Relaxed structures from a DFT study of HBr adsorbed on Si(111), with one F on each top Si atom

They can include metastable forms and reference structures, such as a clean host or a free molecule. Learned potentials proposed many of the starting structures, and made any amorphous part.

A slab (BrF9H10Si54), relaxed in r2SCAN+rVV10 with the first 27 atoms held:
74
Lattice="11.531 0 0 -5.7655 9.9862 0 0 0 27" pbc="T T F"
H 1.922 1.11 5
H 5.766 1.11 5
H 9.609 1.11 5
H 0 4.438 5
H 3.844 4.438 5
H 7.687 4.438 5
H -1.922 7.767 5
H 1.922 7.767 5
H 5.766 7.767 5
Si 1.922 1.11 6.495
Si 5.766 1.11 6.495
Si 9.609 1.11 6.495
Si 0 4.438 6.495
Si 3.844 4.438 6.495
Si 7.687 4.438 6.495
Si -1.922 7.767 6.495
Si 1.922 7.767 6.495
Si 5.766 7.767 6.495
Si 0 0 7.28
Si 3.844 0 7.28
Si 7.687 0 7.28
Si -1.922 3.329 7.28
Si 1.922 3.329 7.28
Si 5.766 3.329 7.28
Si -3.844 6.657 7.28
Si 0 6.657 7.28
Si 3.844 6.657 7.28
Si -0.001 0 9.627
Si 7.687 0 9.627
Si -1.921 3.328 9.628
Si 1.921 3.328 9.627
Si 5.767 3.334 9.632
Si 0 6.658 9.627
Si 3.848 6.655 9.632
Si 7.682 6.653 9.631
Si -1.918 9.984 9.624
Si 0.001 2.218 10.415
Si 3.845 2.217 10.404
Si 7.688 2.219 10.413
Si -1.921 5.548 10.409
Si 1.922 5.548 10.41
Si 5.765 5.548 10.446
Si -3.841 8.876 10.402
Si 0.002 8.875 10.416
Si 3.843 8.876 10.412
Si 0.001 2.218 12.77
Si 3.845 2.213 12.754
Si 7.688 2.219 12.767
Si -1.921 5.548 12.761
Si 1.92 5.548 12.763
Si 5.763 5.548 12.819
Si -3.839 8.877 12.752
Si 0.002 8.875 12.772
Si 3.843 8.877 12.765
Si 1.926 1.105 13.519
Si 5.765 1.11 13.523
Si 9.609 1.108 13.526
Si 0 4.439 13.524
Si 3.827 4.422 13.53
Si 7.701 4.433 13.538
Si -1.924 7.765 13.521
Si 1.924 7.764 13.527
Si 5.772 7.786 13.53
F 1.935 1.097 15.122
F 5.759 1.117 15.126
F 9.609 1.105 15.128
F 0 4.444 15.126
F 3.755 4.359 15.13
F 7.761 4.41 15.138
F -1.938 7.763 15.125
F 1.927 7.762 15.129
F 5.797 7.873 15.131
Br 5.47 5.554 17.533
H 6.367 6.609 17.841

A slab (BrF9H10Si54), relaxed in r2SCAN+rVV10 with the first 27 atoms held:
74
Lattice="11.531 0 0 -5.7655 9.9862 0 0 0 27" pbc="T T F"
H 1.922 1.11 5
H 5.766 1.11 5
H 9.609 1.11 5
H 0 4.438 5
H 3.844 4.438 5
H 7.687 4.438 5
H -1.922 7.767 5
H 1.922 7.767 5
H 5.766 7.767 5
Si 1.922 1.11 6.495
Si 5.766 1.11 6.495
Si 9.609 1.11 6.495
Si 0 4.438 6.495
Si 3.844 4.438 6.495
Si 7.687 4.438 6.495
Si -1.922 7.767 6.495
Si 1.922 7.767 6.495
Si 5.766 7.767 6.495
Si 0 0 7.28
Si 3.844 0 7.28
Si 7.687 0 7.28
Si -1.922 3.329 7.28
Si 1.922 3.329 7.28
Si 5.766 3.329 7.28
Si -3.844 6.657 7.28
Si 0 6.657 7.28
Si 3.844 6.657 7.28
Si 7.688 0 9.628
Si -1.922 3.328 9.627
Si 1.923 3.331 9.629
Si 5.766 3.329 9.628
Si -3.844 6.658 9.628
Si 0.003 6.656 9.629
Si 3.843 6.656 9.63
Si -5.765 9.985 9.627
Si -1.922 9.985 9.627
Si 0.001 2.218 10.409
Si 3.845 2.218 10.411
Si 7.688 2.218 10.414
Si -1.921 5.548 10.409
Si 1.923 5.547 10.427
Si 5.767 5.547 10.414
Si -3.843 8.876 10.415
Si 0 8.876 10.411
Si 3.845 8.876 10.413
Si 0 2.216 12.763
Si 3.845 2.217 12.764
Si 7.687 2.218 12.769
Si -1.923 5.549 12.763
Si 1.925 5.548 12.789
Si 5.767 5.548 12.768
Si -3.844 8.876 12.772
Si 0 8.877 12.764
Si 3.845 8.876 12.768
Si 1.923 1.111 13.525
Si 5.766 1.108 13.525
Si 9.611 1.109 13.525
Si -0.005 4.434 13.519
Si 3.852 4.432 13.53
Si 7.689 4.438 13.525
Si -1.919 7.766 13.525
Si 1.921 7.775 13.53
Si 5.766 7.766 13.529
F 1.919 1.119 15.127
F 5.764 1.106 15.127
F 9.617 1.114 15.127
F -0.039 4.414 15.128
F 3.877 4.41 15.13
F 7.697 4.44 15.128
F -1.914 7.757 15.128
F 1.915 7.804 15.13
F 5.767 7.765 15.13
H 0.843 4.934 17.209
Br 1.938 5.551 17.867

A slab (BrF9H10Si54), relaxed in r2SCAN+rVV10 with the first 27 atoms held:
74
Lattice="11.531 0 0 -5.7655 9.9862 0 0 0 27" pbc="T T F"
H 1.922 1.11 5
H 5.766 1.11 5
H 9.609 1.11 5
H 0 4.438 5
H 3.844 4.438 5
H 7.687 4.438 5
H -1.922 7.767 5
H 1.922 7.767 5
H 5.766 7.767 5
Si 1.922 1.11 6.495
Si 5.766 1.11 6.495
Si 9.609 1.11 6.495
Si 0 4.438 6.495
Si 3.844 4.438 6.495
Si 7.687 4.438 6.495
Si -1.922 7.767 6.495
Si 1.922 7.767 6.495
Si 5.766 7.767 6.495
Si 0 0 7.28
Si 3.844 0 7.28
Si 7.687 0 7.28
Si -1.922 3.329 7.28
Si 1.922 3.329 7.28
Si 5.766 3.329 7.28
Si -3.844 6.657 7.28
Si 0 6.657 7.28
Si 3.844 6.657 7.28
Si 0 -0.001 9.629
Si 3.844 0.001 9.629
Si 7.688 -0.001 9.628
Si -1.921 3.328 9.628
Si 1.923 3.328 9.629
Si 5.765 3.328 9.629
Si -3.843 6.657 9.626
Si 0.001 6.658 9.628
Si 3.844 6.657 9.629
Si 0.001 2.219 10.414
Si 3.845 2.219 10.42
Si 7.688 2.219 10.414
Si -1.921 5.547 10.409
Si 1.923 5.547 10.414
Si 5.768 5.547 10.411
Si -3.842 8.875 10.411
Si 0.001 8.876 10.414
Si 3.845 8.876 10.416
Si 0.002 2.217 12.77
Si 3.843 2.22 12.777
Si 7.687 2.219 12.769
Si -1.924 5.549 12.762
Si 1.925 5.548 12.77
Si 5.768 5.549 12.764
Si -3.843 8.875 12.764
Si 0 8.877 12.769
Si 3.845 8.876 12.773
Si 1.922 1.104 13.528
Si 5.767 1.109 13.53
Si 9.61 1.11 13.528
Si -0.002 4.439 13.516
Si 3.849 4.441 13.529
Si 7.689 4.438 13.524
Si -1.921 7.766 13.524
Si 1.922 7.766 13.528
Si 5.768 7.766 13.527
F 1.912 1.083 15.128
F 5.773 1.105 15.132
F 9.612 1.117 15.13
F -0.017 4.447 15.126
F 7.696 4.44 15.126
F 3.862 4.46 15.129
F -1.919 7.759 15.126
F 1.917 7.761 15.13
F 5.773 7.763 15.128
H 0.931 3.887 17.152
Br 1.981 3.297 17.903

A slab (BrF9H10Si54), relaxed in r2SCAN+rVV10 with the first 27 atoms held:
74
Lattice="11.531 0 0 -5.7655 9.9862 0 0 0 27" pbc="T T F"
H 1.922 1.11 5
H 5.766 1.11 5
H 9.609 1.11 5
H 0 4.438 5
H 3.844 4.438 5
H 7.687 4.438 5
H -1.922 7.767 5
H 1.922 7.767 5
H 5.766 7.767 5
Si 1.922 1.11 6.495
Si 5.766 1.11 6.495
Si 9.609 1.11 6.495
Si 0 4.438 6.495
Si 3.844 4.438 6.495
Si 7.687 4.438 6.495
Si -1.922 7.767 6.495
Si 1.922 7.767 6.495
Si 5.766 7.767 6.495
Si 0 0 7.28
Si 3.844 0 7.28
Si 7.687 0 7.28
Si -1.922 3.329 7.28
Si 1.922 3.329 7.28
Si 5.766 3.329 7.28
Si -3.844 6.657 7.28
Si 0 6.657 7.28
Si 3.844 6.657 7.28
Si 0 0 9.627
Si -1.921 3.329 9.628
Si 1.921 3.329 9.627
Si 5.766 3.335 9.631
Si 0 6.657 9.628
Si 3.848 6.655 9.631
Si 7.684 6.654 9.631
Si -1.919 9.984 9.624
Si 1.921 9.985 9.626
Si 0.001 2.219 10.415
Si 3.845 2.217 10.403
Si 7.688 2.218 10.409
Si -1.921 5.548 10.413
Si 1.923 5.548 10.412
Si 5.766 5.548 10.444
Si -3.841 8.876 10.405
Si 0.002 8.875 10.416
Si 3.844 8.876 10.409
Si 0 2.219 12.77
Si 3.845 2.215 12.753
Si 7.688 2.218 12.761
Si -1.922 5.548 12.767
Si 1.921 5.548 12.766
Si 5.764 5.55 12.814
Si -3.84 8.878 12.756
Si 0.001 8.875 12.773
Si 3.842 8.878 12.762
Si 1.926 1.108 13.519
Si 5.766 1.111 13.521
Si 9.608 1.109 13.523
Si 0.001 4.439 13.526
Si 3.832 4.424 13.53
Si 7.698 4.429 13.535
Si -1.923 7.766 13.524
Si 1.926 7.766 13.527
Si 5.769 7.787 13.53
F 1.937 1.105 15.122
F 5.761 1.126 15.125
F 9.603 1.105 15.126
F 0.003 4.44 15.129
F 3.778 4.362 15.131
F 7.743 4.388 15.136
F -1.932 7.769 15.127
F 1.932 7.766 15.129
F 5.782 7.874 15.13
Br 5.633 5.777 17.565
H 5.311 4.422 17.836
